Computed values

| crystal | symmetry | system | method | density of states within about 0.2 eV of the Fermi level [states/eV per atom] | Drude plasma energy (mean over directions) [eV] | resistivity times mean free path, ρλ (mean over directions) [10⁻¹⁶ Ω m²] |
|---|---|---|---|---|---|---|
| Cd4LaY | F-43m | on the lattice of Mg4LaY | r2SCAN meta-GGA | 0.789 | 3.628 | 16.28 |